Calculated properties

KMnP (P4/nmm), (100) surface, 9.5 Å film; PBE (remark: not the ground state); surface energy 0.64 J/m²
In5Sn (C2/m), (010) surface, 3.4 Å film; PBEsol; surface energy 0.52 J/m²
Li$_2$MgPb (P6$_3$/mmc), (0001) slab, film thickness 17.3 Å; PBEsol; surface energy 0.33 J/m²
CGePb$_2$ (R3m), (11$\bar{2}$0) slab, film thickness 9.9 Å; PET-OMat-S (machine-learned potential); surface energy 0.66 J/m²
ordered Ga$_{0.5}$Al$_{0.5}$As (C2), (100) slab, film thickness 14.2 Å; PBE; surface energy 0.64 J/m²
β-AlGaO$_3$, (100) slab, film thickness 11.5 Å; RPBE (remark: doubtful: it includes the strain energy of another functional's geometry); surface energy 0.57 J/m²
cubic AlPt$_3$, (111) slab, film thickness 8.9 Å; SevenNet-0 (machine-learned potential); surface energy 1.30 J/m²
ordered PbS$_{0.5}$Se$_{0.5}$ (R$\bar{3}$m), (11$\bar{2}$0) slab, film thickness 6.5 Å; PBEsol (remark: doubtful: it includes the strain energy of another functional's geometry); surface energy 0.63 J/m²
N$_2$OTiZr (Cc), (010) slab, film thickness 5.4 Å; r²SCAN+rVV10 (remark: doubtful: it includes the strain energy of another functional's geometry); surface energy 1.67 J/m²
SbGa2P2As (Imm2), (100) surface, 3.9 Å film; PBEsol (remark: doubtful: it includes the strain energy of another functional's geometry); surface energy 0.65 J/m²
Ba$_2$LaNbO$_6$ (C2/m), (010) slab, film thickness 12.3 Å; PBE; surface energy 0.91 J/m²
trigonal tellurium, (10$\bar{1}$1) slab, film thickness 9.5 Å; SCAN (remark: doubtful: it includes the strain energy of another functional's geometry); surface energy 0.24 J/m²
ordered Ge$_{0.5}$Si$_{0.5}$O$_2$ (C222$_1$), (110) slab, film thickness 5.1 Å; PW91 (remark: doubtful: it includes the strain energy of another functional's geometry); surface energy 0.53 J/m²
ordered Hf$_{0.6}$Zr$_{0.4}$N (Immm), (010) slab, film thickness 9.0 Å; PBEsol; surface energy 1.74 J/m²
AgP$_2$ (silver diphosphide) (P2$_1$/c), (001) slab, film thickness 10.7 Å; PBEsol; surface energy 1.10 J/m²
ordered Ta$_{0.5}$Nb$_{0.5}$ (Pm$\bar{3}$m), (110) slab, film thickness 9.3 Å; SevenNet-l3i5 (machine-learned potential); surface energy 1.85 J/m²
Pb$_3$SSe$_2$ (Immm), (010) slab, film thickness 6.0 Å; PBEsol; surface energy 0.18 J/m²
columbite titanium(IV) oxide, (100) slab, film thickness 11.3 Å; PBE (remark: doubtful: it includes the strain energy of another functional's geometry); surface energy 1.23 J/m²; vs experiment: TiO2 (rutile, P42/mnm): mean surface energy 2.2 J/m² (anhydrous surface)
InBi (indium monobismuthide) (P4/nmm), (001) slab, film thickness 19.6 Å; PBEsol; surface energy 0.30 J/m²
B1 barium monoselenide, (001) slab, film thickness 9.8 Å; LDA (VWN) (remark: doubtful: it includes the strain energy of another functional's geometry); surface energy 0.40 J/m²
LaH3 (Fm-3m), (110) surface, 9.7 Å film; PBE (remark: doubtful: it includes the strain energy of another functional's geometry); surface energy 0.74 J/m²
LiNa$_2$Ni$_3$O$_6$ (P$\bar{1}$), (001) slab, film thickness 18.6 Å; PET-OMat-S (machine-learned potential); surface energy 0.57 J/m²
rutile-type silicon(IV) oxide, (110) slab, film thickness 12.0 Å; r²SCAN; surface energy 1.37 J/m²; vs experiment: SiO2 (phase not stated): mean surface energy 0.287 J/m² (surface free energy in vacuo)
Al$_6$C$_3$S$_2$Se (P31m), (10$\bar{1}$0) slab, film thickness 5.2 Å; PBEsol; surface energy 1.32 J/m²
AlGaNiRu (P4mm), (110) slab, film thickness 4.2 Å; PET-OMat-S (machine-learned potential); surface energy 1.69 J/m²
CuTaZr (I4mm), (100) slab, film thickness 4.3 Å; r²SCAN+SOC (remark: doubtful: it includes the strain energy of another functional's geometry); surface energy 2.24 J/m²
CSi$_4$ (I$\bar{4}$m2), (100) slab, film thickness 7.0 Å; PET-OMat-S (machine-learned potential) (remark: doubtful: the cells may differ in a second way, such as a distortion that only some of them made, so their differences needn't come from the stated change); surface energy 1.27 J/m²
Ta2Mo2CN (I-4m2), (100) surface, 8.7 Å film; r²SCAN; surface energy 2.17 J/m²
rock-salt HfN (Fm-3m), (001) surface, 4.5 Å film; PBEsol (remark: doubtful: it includes the strain energy of another functional's geometry); surface energy 1.82 J/m²
Fe$_2$MnNi$_9$ (P$\bar{3}$m1), (0001) slab, film thickness 18.2 Å; SevenNet-0 (machine-learned potential); surface energy 1.70 J/m²
face-centered cubic cobalt metal, (111) slab, film thickness 6.1 Å; SevenNet-l3i5 (machine-learned potential); surface energy 2.14 J/m²; vs experiment: Co (Fm-3m): mean surface energy 2.282 J/m² (high temperature, near melting point)
Co$_2$NiSi$_6$ (Immm), (110) slab, film thickness 9.2 Å; SevenNet-l3i5 (machine-learned potential); surface energy 1.27 J/m²